{"compound": "Ir2PtCuAl4", "space_group": "Pm, No. 6", "system": "+2% strain applied along the [100] axis", "method": "PBE", "d_max from Cu to its first coordination shell [angstrom]": 2.909, "mean ε_trans [%]": -0.765}
{"compound": "CuMnO2", "space_group": "P-1", "method": "PBE", "d_max from Cu to its first coordination shell [angstrom]": 1.848}
{"compound": "Cu2InGaO4", "space_group": "Pmma", "system": "+4.5% uniaxial strain along [001]", "method": "PBE", "d_max from Cu to its first coordination shell [angstrom]": 1.863, "mean ε_trans [%]": -1.047}
{"compound": "Ni4AuCuSn2", "space_group": "Amm2, No. 38", "system": "-1% strain applied along the [100] axis", "method": "PBEsol", "d_max from Cu to its first coordination shell [angstrom]": 2.851, "mean ε_trans [%]": 0.426}